Calculated properties

Compound  Case  Method  Remark  log10 of the net rate per site in s⁻¹ at 150 °C, ignoring competing reactions  log10 of the net rate per site in s⁻¹ at 250 °C, ignoring competing reactions  log10 of the net rate per site in s⁻¹ at 350 °C, ignoring competing reactions
a-SiO₂ slab with 4.1 surface OH per nm²  reaction O-[C2H6ClSi]* + Ru(EtCp)2 → O-Ru(EtCp)* + [C2H6ClSi]EtCp (Ru(EtCp)2 = bis(ethylcyclopentadienyl)ruthenium) at a full inhibitor layer of dichlorodimethylsilane (bound by SiMe2Cl2 + H* → SiC2H6Cl* + HCl; 2.8 per nm²), less one molecule per cell,, 1.45 nm² surface unit cell, gas-phase pressure of 10 Pa  transition-state theory on HSE06-D3(BJ)//r2SCAN+rVV10  not checked against measurements; from a constrained structure, not a true saddle; one patch of a glass that a learned potential made; the slab has a lower form; with estimated vibrations  -35.5  -28.1  -23.1